First-principles data

Formula; Symmetry; System; Theory; Remark; Result
a-Si₃N₄ with 4.3 NH₂/nm² and 4.3 NH/nm²; -; etch step (*N)3SiF + H2O(g) → (*N)2SiF(OH) + *NH (H2O breaking the Si-N back bond), Si center, neighbors before reaction F (1.61 Å), N (1.74 Å), N (1.74 Å) and N (1.75 Å), scission of the 1.74 Å bond, 1.16 nm² cell; HSE06-D3(BJ)//r2SCAN+rVV10; "not checked against measurements; its edge-sharing tetrahedra may be unusually reactive; one patch of a glass that a learned potential made; one site of one small amorphous model; the surface is metastable, as it has a lower form"; reaction energy (from the separated reactants to the product) -0.64 eV
isolated slab with 2 metal-atom layers built from bulk P42/nmc HfO₂ in the (001) orientation; -; orientation given for a 3.6 × 3.6 × 5.2 Å bulk cell, top and bottom each with 2 × (O exchanged for 2 F) per 25 Å²; PBEsol on r2SCAN+rVV10 geometries; not checked against measurements; energy of the crystal that it was cut from relative to the bulk monoclinic (P21/c) phase 134.8 meV per cation
cubic CoAl; Pm3̄m, #221; bound S–vacancy pair, with the vacancy on the Al site,, S with 8 Co and 6 Al neighbors, including Al vacancy formation, chemical potentials from gaseous S₂ for S and the pure element for Al; PBEsol on rescaled r2SCAN geometries; "not checked against measurements; run without spin, though r2SCAN would give the crystal moments"; "solution energy (without zero-point energy) 1.61 eV; solution energy (with zero-point energy from r2SCAN) 1.63 eV"
SrPdGa3; Cmcm; r2SCAN structure, axes c < a < b; HSE06 + Boltzmann transport with a constant mean free path; not checked against measurements; "transverse orbital magnetoresistance Δρ/ρ (averaged over three axes, with field times mean free path at 100 T nm) 2.7 %; transverse orbital magnetoresistance Δρ/ρ (averaged over three axes, with field times mean free path at 1000 T nm) 50 %; longitudinal orbital magnetoresistance Δρ/ρ (averaged over three axes, with field times mean free path at 100 T nm) 1.4 %; longitudinal orbital magnetoresistance Δρ/ρ (averaged over three axes, with field times mean free path at 1000 T nm) 22 %"
glassy SiO₂; -; reaction Si-O + NH3 → Si-NH2 + H-O of one molecule with one Si-O bond, scission of a representative 1.63 Å bond, with 4 O around the attacked silicon and 2 Si subtending 126° at the leaving oxygen; transition-state theory on r2SCAN+rVV10; "not checked against measurements; a learned potential made the glass; other bonds change too; may be several orders of magnitude too high; no tunnelling or back reaction"; log10 of the rate per bond in s⁻¹ (in equilibrium with the gas at 1 bar, 25 °C) -24.8
reaction Ru(C2H5)Cp(CO)2* + H* → RuCp(CO)2* + C2H6* on Ru(0001) precovered with 10.1 H per nm²; -; cell cross-section 1.59 nm^2; rev-vdW-DF2; "the barrier may be too high, as the path starts above the reactants' lowest state; the search may have missed a lower arrangement of the layer"; "Ru-C distance in the transition state (breaking bond) 2.30 Å; C-H distance in the transition state (forming bond) 1.61 Å; magnitude of the transition state's imaginary frequency (rigid slab) 550 cm-1; net Bader charge on the adsorbate in the transition state -0.64 e; zero-point correction to the forward barrier -0.05 eV"
otherwise clean GaN(101̄0) surface; -; "reaction AlCl3(g) + NH2* → NH(AlCl2)* + HCl(g) (exchange with a surface group; the two bonds swap partners) at a surface Ga atom, H* on an N next to the site, 1.32 nm² cell"; rev-vdW-DF2//r2SCAN+rVV10; not checked against measurements; "adsorption energy before reaction (negative if bound) -2.82 eV; reaction energy (from the separated reactants to the separated products) -1.23 eV"
O vacancy in the vicinity of the a-In₃GaZn₂O₈/a-HfO₂ interface; -; d = 5.5 Å from interface 1 into a-HfO₂, local coordination 4 × Hf; HISS; "one site in one model; shallow levels aren't counted; a nearby site is lower; a lower state of another sort isn't counted; a lower structure may be missing"; stable charge across the gap of amorphous In3GaZn2O8 2 e
GaP; -; sodium interstitial, at the chemical-potential limit giving the lowest formation energy, Δμ(Na) = -0.46 eV (elemental reference); r2SCAN with HSE06 band edges; "a lower state may be missing; not checked against measurements"; "formation energy with Fermi level at valence band top (charge +1) 0.62 eV; formation energy with Fermi level in mid gap 1.75 eV"
gas-phase reaction MgCp(iBu) → MgCp + iBu; -; -; a collision-limit estimate on PBE0-D3(BJ); not checked against measurements; "log10 of an upper bound on the high-pressure rate constant in s⁻¹ (200 °C) -7.6; log10 of an upper bound on the high-pressure rate constant in s⁻¹ (300 °C) -2.9; log10 of an upper bound on the high-pressure rate constant in s⁻¹ (400 °C) 0.4"
low-density non-crystalline InGaZnO₄ (mass density 5.53 g/cm³); -; "O atom (bonded to 1 In, 1 Ga and 2 Zn; 3.83 Å from the defect) at an O vacancy holding one H (charge -1; as H on metal; the missing O was bonded to 3 In and 1 Zn; nearest metals In at 1.7 Å, Zn at 2.0 Å, In at 2.5 Å, In at 2.7 Å and In at 2.8 Å)"; r²SCAN; "such values missed their lab check; a learned potential made the glass; it may ionize in a larger cell; metals trap two of the electrons, and in HSE06 such forms are almost never as stable as charge +1"; "quadrupole coupling C_Q of ¹⁷O 2.25 MHz; field-gradient asymmetry η 0.30"
hydrogenated amorphous silicon carbonitride (SiCN:H) with 39% H (modelled as Si36N22C28H54); -; reaction Si-C + H2O → Si-OH + H-C of one molecule with one Si-C bond, at one 1.9 Å bond picked as typical, with the attacked Si bonded to 1 N and 3 C, and the leaving C to 1 H and 3 Si at angles of 104°, 110° and 121° to the bond; PBE0-D3(BJ) on r2SCAN+rVV10 geometries; "not checked against measurements; the glass is a bond-switching model"; energy of the molecule beside the bond before it reacts (relative to the free gas and the empty glass) 0.06 eV
tetragonal ZrO₂; P4₂/nmc, #137; substitutional cerium on the zirconium site, using elemental reference phases for the atomic chemical potentials; rev-vdW-DF2 with HSE06 band edges; not checked against measurements; "formation energy with Fermi level in mid gap 0.49 eV; most stable charge with Fermi level in mid gap 0.00 e"
amorphous In-Ga-Zn-O (In:Ga:Zn = 4:2:3); -; "Zn atom (bonded to 5 O; 3.22 Å from the defect) at interstitial H (charge -1; as H on metal; nearest metals In at 1.9 Å, In at 1.9 Å, Ga at 2.8 Å, Ga at 2.9 Å and In at 3.2 Å)"; LAK on r2SCAN geometries; "such values missed their lab check; a learned potential made the glass; usually not the lowest form at this charge"; quadrupole coupling C_Q of ⁶⁷Zn 14.7 MHz
amorphous In-Ga-Zn-O (In:Ga:Zn = 1:3:6); -; "O vacancy (charge +1; the missing O was bonded to 1 In, 1 Ga and 1 Zn; nearest metals In at 2.1 Å, Ga at 2.2 Å, Zn at 2.4 Å, Zn at 3.2 Å and Ga at 3.2 Å)"; r²SCAN; "not checked against measurements; a learned potential made the glass; it may ionize in a larger cell; this form is never the stable one in HSE06"; "standard deviation of the whole ESR pattern from In, Ga and H hyperfine splittings 459.8 mT; standard deviation of the whole ESR pattern from In, Ga and H hyperfine splittings (without the nucleus that adds most) 32.7 mT; participation ratio of the spin (as a share of a cell of about 150 atoms) 0.044"
non-crystalline In₂O₃; -; "In atom (bonded to 6 O; 3.66 Å from the defect) at an O vacancy (charge +2; the missing O was bonded to 3 In; nearest metals In at 2.5 Å, In at 2.7 Å, In at 2.8 Å, In at 2.9 Å and In at 3.6 Å)"; HSE06 on r2SCAN geometries; "such values missed their lab check, which had only other elements; a learned potential made the glass"; quadrupole coupling C_Q of ¹¹⁵In 136 MHz
amorphous In-Ga-Zn-O (In:Ga:Zn = 1:2:1); -; "O atom (bonded to 2 In and 2 Ga; to 1 In and 2 Ga without the defect; 3.54 Å from the defect) at interstitial H (charge -1; as a hydroxyl; nearest metals Ga at 2.3 Å, In at 2.4 Å, Ga at 2.6 Å, Zn at 2.6 Å and In at 2.6 Å)"; r²SCAN; "such values missed their lab check; a learned potential made the glass; metals trap two of the electrons, and in HSE06 such forms are almost never as stable as charge +1; includes a lasting rearrangement of the glass"; "quadrupole coupling C_Q of ¹⁷O -3.48 MHz; field-gradient asymmetry η 0.46"
Cu2O; Pn-3m; -; optB88-vdW//rev-vdW-DF2; not checked against measurements; "harmonic free energy of formation at 200 °C (from solid Cu and O2 gas at 1 bar) -0.411 eV/atom; harmonic free energy of formation at 300 °C (from solid Cu and O2 gas at 1 bar) -0.387 eV/atom; harmonic free energy of formation at 400 °C (from solid Cu and O2 gas at 1 bar) -0.364 eV/atom"
fragmentation of gaseous VCl₂⁺ to VCl⁺ and a neutral Cl atom; -; -; ωB97M-V//ωB97X-D3(BJ); not checked against measurements; dissociation energy at 0 K 2.98 eV
gas-phase ion-pair formation e⁻ + MoO(acac)2 → Mo(acac)2⁺ + O⁻ + e⁻; -; acac: acetylacetonato; r2SCAN-D4//ωB97X-D3(BJ); not checked against measurements; thermochemical threshold energy at 0 K 10.22 eV
3C-SiC; F-43m; Sb on Si's site, charge +1, no free-carrier scattering, 1e20 defects/cm³; HSE06 (partly with r2SCAN force constants) + T-matrix and Boltzmann transport; "the same calculation in r2SCAN missed its lab check on dopants that give free carriers; from a small supercell, whose images affect the defect strongly"; "mean phonon-defect scattering rate from the mass change alone (2 THz) 0.96 ns⁻¹; mean phonon-defect scattering rate from the mass change alone (3 THz) 7.8 ns⁻¹; mean phonon-defect scattering rate from the mass change alone (4 THz) 59 ns⁻¹; mean phonon-defect scattering rate from the mass change alone (6 THz) 310 ns⁻¹; mean phonon-defect scattering rate from the mass change alone (8 THz) 81 ns⁻¹; mean phonon-defect scattering rate from the mass change alone (12 THz) 60 ns⁻¹"
gas-phase reaction ZnMe(OtBu) → ZnMe + OtBu; -; -; r2SCAN-D4//PBE0-D3(BJ); not checked against measurements; bond dissociation enthalpy at 298 K 355.7 kJ/mol
two-atom system of uncharged Na and Cd in free space; -; sign convention: + for a positive Cd end, state: lowest found; scalar-relativistic r2SCAN; -; "dipole moment (0.2 Å apart) -1.53 D; dipole moment (0.25 Å apart) -2.29 D; dipole moment (0.3 Å apart) -2.93 D; dipole moment (0.35 Å apart) -3.70 D; dipole moment (0.4 Å apart) -0.06 D; dipole moment (0.45 Å apart) 0.71 D"
two-atom system of uncharged In and Tl in free space; -; best candidate found for the electronic ground state; scalar-relativistic r2SCAN; -; "highest occupied orbital energy (0.9 Å apart) -7.42 eV; highest occupied orbital energy (1 Å apart) -7.29 eV; highest occupied orbital energy (1.1 Å apart) -6.20 eV; highest occupied orbital energy (1.2 Å apart) -5.32 eV; highest occupied orbital energy (1.3 Å apart) -5.24 eV; highest occupied orbital energy (1.4 Å apart) -5.60 eV"